amorphous InGaZnO4 of low density (5.53 g/cm³), Zn atom (bonded to 5 O at 1.86 to 2.47 Å), defect-free, quenched sample 3 by HSE06 on r²SCAN geometries (remark: such values missed their lab check; a learned potential made the glass) -> ⁶⁷Zn NQCC (C_Q) -39.7 MHz
a-In–Ga–Zn–O with cation ratio In:Ga:Zn = 1:1:4, Zn atom (bonded to 5 O; to 4 O without the defect; 3.55 Å from the defect) at an O vacancy (charge +2; the missing O was bonded to 1 Ga and 3 Zn; nearest metals Zn at 2.2 Å, Zn at 2.4 Å, Ga at 2.4 Å, Zn at 2.6 Å and Ga at 3.1 Å) by LAK on r²SCAN geometries (remark: such values missed their lab check; a learned potential made the glass) -> ⁶⁷Zn NQCC (C_Q) -38.4 MHz
amorphous In-Ga-Zn oxide (In:Ga:Zn = 2:1:1), Zn atom (bonded to 5 O; to 4 O without the defect; 3.73 Å from the defect) at interstitial H (charge -1; as a hydroxyl; nearest metals Ga at 2.5 Å, Ga at 2.6 Å, In at 2.7 Å, In at 2.7 Å and In at 2.8 Å) by LAK on r²SCAN geometries (remark: such values missed their lab check; a learned potential made the glass; metals trap two of the electrons, and in HSE06 such forms are almost never as stable as charge +1; includes a lasting rearrangement of the glass) -> ⁶⁷Zn NQCC (C_Q) 18.5 MHz
amorphous In-Ga-Zn oxide (In:Ga:Zn = 2:2:1), Zn atom (bonded to 4 O; 3.90 Å from the defect) at interstitial H (charge -1; as H on metal; nearest metals Zn at 1.7 Å, Ga at 1.7 Å, Ga at 3.1 Å, Ga at 3.4 Å and Zn at 3.5 Å) by LAK on r²SCAN geometries (remark: such values missed their lab check; a learned potential made the glass; usually not the lowest form at this charge) -> ⁶⁷Zn NQCC (C_Q) -40.9 MHz